monoclinic ordered Hf0.5Ti0.5Si (space group P2_1/m, no. 11), (010) face, 7.4 Å thick film; PBE; average nearest-neighbor distance ⟨d_NN⟩: 2.506 Å; film thickness (nucleus to nucleus): 5.778 Å; smallest interatomic separation: 2.384 Å
AuInSn (space group I4mm), (110) surface, 9.3 Å film; PET-MAD-S 1.6 (machine-learned potential); surface energy σ: 0.39 J/m2
trigonal CN2Ti3 (space group P-3m1, no. 164), (10-10) face, 5.2 Å thick film; revPBE; density of states within about 0.2 eV of the Fermi energy: 0.471 states/eV per atom
cubic AlCuGa (space group F-43m, no. 216); PET-OMat-S (machine-learned potential); heat of formation: -0.14 eV per atom
trigonal Ge6PbSn (space group P3m1, no. 156), substitutional Bi impurity at the Ge site (site 4 of 6), substitution level 1/24; LDA; density of states within about 0.4 eV of the Fermi energy: 0.188 states/eV per atom
SnSb2Te4, neutral Te-on-Sn antisite in a sheet, 28-atom cell, from the pure elements; PBE+D3 (remark: doubtful: it includes the strain energy of another functional's geometry); energy of formation: 1.58 eV
tetragonal NbO6RuSr2 (space group I4/m, no. 87), neutral O vacancy (6-fold site), 30-atom supercell, referenced to the pure elements; PBEsol; energy of formation: 4.95 eV
tetragonal ordered Sn0.5Ge0.5O2 (space group P-42_1m, no. 113), substitutional Bi impurity at the Sn site, substitution level 1/4; PBEsol; unit-cell edge length a: 4.639 Å; c-axis length: 6.205 Å; mean dopant-site bond length (CN = 6): 2.160 Å; change in cell volume per atom: 3.414 %
monoclinic Al5As2PSb2 (space group Cm, no. 8), substitutional Sn impurity at the Sb site (site 1 of 2), substitution level 1/6; r2SCAN (remark: doubtful); total spin moment per cell: 0.331 μB; maximum atom-resolved spin moment: 0.034 μB
Ag, (001) film, about 10 Å thick, with Ti for the outermost Ag; r2SCAN; net magnetic moment μ: 0.88 Bohr magnetons per atom
Pb2SeTe (space group P-1), (001) surface, 21.8 Å film; LDA; electron affinity χ: 3.70 eV
orthorhombic AlAsIn2Sb2 (space group Imm2, no. 44), -4.5% biaxial strain in the (001) plane, {001} in the parent tetragonal cell; PBE; unit-cell edge length a: 4.270 Å; b: 4.308 Å; c-axis length: 19.83 Å
triclinic AlGaIn2S3Se3 (space group P1, no. 1); PET-OMat-S (machine-learned potential); heat of formation: -0.56 eV per atom
NiMoP2 (space group P63/mmc), (10-10) surface, 14.5 Å film; r2SCAN; E_vac − E_F: 4.96 eV
rhombohedral N2SiZn (space group R3m, no. 160), substitutional Ge impurity at the N site (next to 1 Si), ε_biaxial = -1.2%, strain plane (0001) in the ordered-cell basis, doping level 1/14; PBEsol; unit-cell edge length a: 3.022 Å; c-axis length: 16.12 Å; average distance from the impurity site to its closest neighbour: 2.219 Å; change in cell volume per atom: 3.509 %
Sr2TiMnO6 (space group I4/m), neutral Ti vacancy, 40-atom cell, from the pure elements; LDA; energy of formation: 12.15 eV